DFT results

Formula	System	Functional	Remark	Computed band gap (at the transition state) [eV]
Hf<sub>0.5</sub>Zr<sub>0.5</sub>O<sub>2</sub>:Be (Pca2₁, 3.12% cation-site substitution, 1.56% of O sites vacant for charge balance)	fully relaxed at zero stress, one Zr<sub>16</sub>Hf<sub>15</sub>BeO<sub>63</sub> special quasirandom structure, uniform switching path that exchanges the polar and spacer layers	HSE06 on r²SCAN+rVV10 geometries	another path to the same state is lower	5.58